Calculated properties

Calculations on a complex of vanadium on the Si site and a C vacancy in 4H-SiC (4H polytype, charge +1, spin 1, on the hexagonal site of C and the hexagonal site of Si, about C3v symmetry, nucleus: Si with 4 C at 1.88 to 1.89 Å, 3.28 Å from the atom with the most spin, mean of 3 alike) with DD-PBE0 on HSE06 geometries (remark: the isotropic part lacks core polarization) yield a ²⁹Si isotropic hyperfine coupling constant of -8.82 MHz and an anisotropic HF interaction constant b for ²⁹Si (defined by A∥ = a + 2b) of -0.73 MHz.
Calculations on a complex of a substitutional Sn impurity and a Cr interstitial defect in diamond cubic Si (charge +1, spin 5/2, about C2v symmetry, nucleus: Si with 4 Si at 2.32 to 2.36 Å, 4.83 Å from the atom with the most spin, mean of 2 alike) with r²SCAN on HSE06 geometries (remark: the isotropic part lacks core polarization) yield a ²⁹Si isotropic hyperfine coupling constant of -4.38 MHz and an anisotropic HF interaction constant b for ²⁹Si (defined by A∥ = a + 2b) of -0.33 MHz.